DFT results

La2Ni3IrGe4 (P4mm), (100) surface, no spin | r2SCAN meta-GGA | surface energy: 1.3 J/m²